Calculated properties

GGA-PBE gives a sheet of 2H-WSSe in P63mc (3 layers) (remark: doubtful) an electron affinity of 3.28 eV.

GGA-PBE predicts that a neutral phosphorus antisite on the arsenic site in ordered GaAs0.5P0.5 in P-4m2, tetragonal (32-atom cell, from the pure elements) has a formation energy of -0.17 eV.

GGA-PBE gives the (010) surface of Zr2GaBi in Amm2, orthorhombic (7.8 Å film) (remark: doubtful: it includes the strain energy of another functional's geometry) a surface energy of 1.37 J/m2.

PBE+D3 predicts that ordered Ge0.5Si0.5O2 in C2221, orthorhombic (remark: doubtful: it includes the strain energy of another functional's geometry) has a formation energy of -2.14 eV/atom.

SevenNet-0 (machine-learned potential) gives the (100) surface of AgCuIn4 in I422, tetragonal (13.8 Å film) a surface energy of 0.39 J/m2.

GGA-PBEsol predicts that the (101) surface of RbInTe2 in I4/mcm, tetragonal (11.3 Å film) has an electron affinity of 3.36 eV.

GGA-PBE gives a substitutional silicon impurity at the phosphorus site (8-fold site) in Sr3P4 in Cc, monoclinic (1 in 16) (remark: doubtful) a calculated widest gap near the Fermi level of 0.430 eV.

GGA-PBE gives the (100) surface of rutile-type SiO2 (4.2 Å film) an ionization energy of 8.89 eV. As measured, SiO2 (amorphous) has an ionisation energy of 9.4 eV.

GGA-PBEsol gives a neutral vacancy on the oxygen sublattice (next to 3 Al and 1 Cu) in Cu2InAlO4 in P-3m1, trigonal (32-atom cell) a calculated widest gap near the Fermi level of 0.470 eV and a calculated gap between filled and empty levels of 0.470 eV.

r²SCAN gives the (010) surface of Al3InP2Sb2 in Cm (8.4 Å film) (remark: doubtful: it includes the strain energy of another functional's geometry) a surface energy of 0.67 J/m2.

GGA-PBEsol predicts that the (111) surface of bcc Fe (6.4 Å film) has a work function of 4.14 eV. In experiments on the (111) surface of Fe (Im-3m), the work function is 4.3 eV (single crystal, (111) face).

PET-MAD-S 1.6 (machine-learned potential) gives Al substituting for Hg in BaHg in Pm-3m (1 in 16) a substitution energy of 0.85 eV.

HSE03 predicts that the (11-20) surface of InAlAsSb in R3m, rhombohedral (6.6 Å film) has an electron affinity of 4.53 eV.

GGA-PBEsol gives the (110) surface of Ru2CoPtAl4 in P4/mmm, tetragonal (4.2 Å film) a work function of 4.84 eV.

GLLB-SC gives a two-dimensional crystal of massicot (PbO) (1 layer) a mean electron effective mass of 0.44 m_e.

RPBE predicts that the (111) surface of Cu3Au-type Pt3Mn (9.1 Å film) (remark: doubtful: it includes the strain energy of another functional's geometry) has a surface energy of 1.39 J/m2.